First-principles data

compound; space group; case; theory; average κL at 150 K (BTE, r2SCAN) [W/m-K]; minimum principal component of κph(150 K) from the BTE at the r²SCAN level [W/m-K]; κL anisotropy (max/min) at 150 K from the r²SCAN phonon BTE; average relative linewidth ⟨Γ/ω⟩ at 150 K from the r2SCAN phonon Boltzmann equation [%]; coherence fraction κC/(κP + κC) at 150 K from r2SCAN BTE calculations [%]
Cs₄Si₄Te₃Se₇; P2₁3, No. 198; temperature: 150; Boltzmann equation in r2SCAN+rVV10; 0.22; 0.22; 1.00; 2.72; 48.76